Y4Ag2ZnAl (space group R-3m), (10-10) surface, 5.8 Å film | r2SCAN | specific surface energy 1.2 J/m2
CaCdPH(11-20) slab (space group P63mc, No. 186), 10.5 Å thick | BEEF-vdW (remark: doubtful: it includes the strain energy of another functional's geometry) | specific surface energy 0.7 J/m2
Pd2Au2Ag3(110) slab (space group C2/m, No. 12), 3.7 Å thick | HSE06 (remark: doubtful: it includes the strain energy of another functional's geometry) | specific surface energy 1.2 J/m2
SrPdSi3(100) slab (space group I4mm, No. 107), 8.5 Å thick | PBEsol | specific surface energy 1.0 J/m2
Sr2PtSn6(0001) slab (space group P-3m1, No. 164), 12.0 Å thick | HSE06 (remark: doubtful: it includes the strain energy of another functional's geometry) | specific surface energy 0.7 J/m2
Ca2MgO3(11-20) slab (space group P-3m1, No. 164), 6.5 Å thick | r2SCAN+D3(BJ) | specific surface energy 1.8 J/m2
Y3Ag3Si2Ge (space group P-62m), (10-10) surface, 12.1 Å film | PBEsol | specific surface energy 1.7 J/m2
NiSn4 (space group P4/nbm), (100) surface, 9.4 Å film | r2SCAN (remark: doubtful) | specific surface energy 0.7 J/m2
MgY2Sc(110) slab (space group P4/mmm, No. 123), 12.4 Å thick | optPBE-vdW | specific surface energy 1.0 J/m2
RhPt2Al3(110) slab (space group P4/mmm, No. 123), 6.2 Å thick | optB88-vdW (remark: doubtful: it includes the strain energy of another functional's geometry) | specific surface energy 1.6 J/m2
CsAlSe2(100) slab (space group C2/c, No. 15), 10.6 Å thick | HSE06 | specific surface energy 0.2 J/m2
BaPtTeO6 (space group P312), (11-20) surface, 7.9 Å film | optPBE-vdW (remark: doubtful: it includes the strain energy of another functional's geometry) | specific surface energy 1.4 J/m2
MgHg4Te5(010) slab (space group R3m, No. 160), 6.9 Å thick | PBEsol (remark: doubtful: the cell's symmetry or starting geometry may have kept it from a lower structure) | specific surface energy 0.2 J/m2
BaMgAsH(101) slab (space group P4/nmm, No. 129), 11.9 Å thick | LDA | specific surface energy 0.8 J/m2
HfTiN2(001) slab (space group I41/amd, No. 141), 4.4 Å thick | LDA | specific surface energy 1.9 J/m2
La2AuGe (space group P4/mmm), (110) surface, 5.1 Å film | MACE-MPA-0 (machine-learned potential) | specific surface energy 0.6 J/m2
Ca2NiCuSn4(010) slab (space group Amm2, No. 38), 10.9 Å thick | r2SCAN | specific surface energy 0.7 J/m2
YPt2Sn(10-10) slab (space group P63/mmc, No. 194), 3.9 Å thick | HSE06 (remark: doubtful: it includes the strain energy of another functional's geometry) | specific surface energy 1.8 J/m2
Ta4MoC4(100) slab (space group I4/m, No. 87), 3.5 Å thick | HSE06 (remark: doubtful: it includes the strain energy of another functional's geometry) | specific surface energy 3.1 J/m2
RaMg2S3(010) slab (space group Immm, No. 71), 10.4 Å thick | HSE06 | specific surface energy 0.4 J/m2
Ti3FeIr2(110) slab (space group P4/mmm, No. 123), 4.1 Å thick | PBEsol | specific surface energy 2.4 J/m2
Ba3Zn2Ge4(110) slab (space group C2/m, No. 12), 8.2 Å thick | vdW-DF3-opt2 (remark: doubtful: it includes the strain energy of another functional's geometry) | specific surface energy 0.8 J/m2
Ta3Mo(100) slab (space group I4/mmm, No. 139), 4.6 Å thick | r2SCAN | specific surface energy 2.7 J/m2
Sc2Cu2Sn(110) slab (space group Cmmm, No. 65), 3.9 Å thick | r2SCAN+SOC | specific surface energy 1.5 J/m2